[GGA-PBEsol] MgCd2Sn2O5 (magnesium cadmium tin oxide) [Cm] (remark: doubtful): unit cell dimension a = 12.30 Å
[GGA-PBEsol] Hg2ZnO3 [Cmc21]: unit cell dimension a = 10.60 Å, lattice parameter b = 6.260 Å, c-axis lattice parameter = 5.563 Å, calculated density = 9.258 g/cc, avg. NN distance rNN = 2.049 Å